Simulation summary

According to HSE06-D3(BJ)//r2SCAN+rVV10, the reaction Ge-O-H* + Hf(NMe2)4 → Ge-O-Hf(NMe2)3* + HNMe2 (next cycle's ligand exchange; following O-H* + GeCl4 → O-GeCl3* + HCl and then O-GeCl3* + H2O → O-GeCl2(OH)* + HCl and then O-GeCl2(OH)* + H2O → O-GeCl(OH)2* + HCl and then O-GeCl(OH)2* + H2O → O-Ge(OH)3* + HCl; the grafted Ge is bonded to one O of the surface) on low-cristobalite SiO2(101) with 4.9 single silanol groups per square nanometre (lateral cell area of 1.63 nm²) (remark: not checked against measurements) has a pre-reaction adsorption energy, negative when bound of -1.42 eV, an overall reaction energy at the best site found, separated reactants to separated products of -1.49 eV and an energy of the adsorbed products relative to the separated reactants, before desorption of -1.18 eV.
At the HSE06-D3(BJ)//r2SCAN+rVV10 with a ωB97M-V cluster correction level, the reaction N-H* + Zr(NMe2)4 → N-Zr(NMe2)3* + HNMe2 (first ligand exchange) on Si(100)-(2×1):NH2,H (1 NH2 + 1 H per dimer, all NH2 on one side of the row) (lateral cell size 1.18 nm²) (remark: not checked against measurements) shows a reactant E_ad (negative for exothermic adsorption) of -1.07 eV, a ΔE_rxn (separated reactants → separated products) of -0.71 eV, a reaction energy ΔE_r before product desorption, referenced to the separated reactants of -1.41 eV and an energy change on desorption of the product molecule (adsorbed → gas) of 0.70 eV.